Simulation summary

With r2SCAN, we obtain for Rb3RhO4 (I4/mmm) (-1% uniaxial strain along [100]) a volume of 19.6 A^3/atom.

Calculations on SrFeCr2O8 (No. 164) (+2% uniaxial strain along [11-20], other dimensions held) with PBEsol+DMFT yield a largest long-lived d-shell local moment in the paramagnetic state of 4.595 Bohr magnetons and a max. d-shell μ_inst of 4.642 Bohr magnetons.